DFT results

formula & case & functional & substitutional energy [eV] \\
\hline
A15 Cr3Si & As(Cr) defect, 1/24 substitution & HSE06 & 1.4 \\